DFT-PBE gives B4PAsSb2 in Pm a ⟨d_NN⟩ (B site, 4-fold coordination) of 2.162 Å.